Simulation summary

Within hybrid DFT (HSE06), CdGe2O5 (P-1) is found to have a calculated least direct gap of 3.76 eV and a calculated band gap with spin-orbit coupling of 3.61 eV.